When Ti4PtZn (C2/m) is calculated with PBE+rVV10L (remark: doubtful: it includes the strain energy of another functional's geometry), the E_form is -0.40 eV/atom.